{"formula": "CuSc2SeS3", "sg": "R-3m", "xc": "r2SCAN meta-GGA", "unscreened Drude plasma energy [eV]": 2.61, "lowest principal unscreened plasma frequency [eV]": 2.52, "position of the lowest plasmon resonance [eV]": 1.33, "above-plasmon transparency window width [eV]": 0.04, "solar energy absorption of an opaque layer [%]": 67, "light transmittance τ_v of a 10 nm layer [%]": 77}